Computed values

TiSi (titanium monosilicide) (Pnma, #62), He bound to the Si vacancy by PBEsol on rescaled r2SCAN geometries (remark: not checked against measurements) -> log10 of the vacancy concentration per host atom required to trap 50% of the He at 100 °C -37.3, log10 of the vacancy concentration per host atom required to trap 50% of the He at 400 °C -20.8, log10 of the vacancy concentration per host atom required to trap 50% of the He at 800 °C -13.1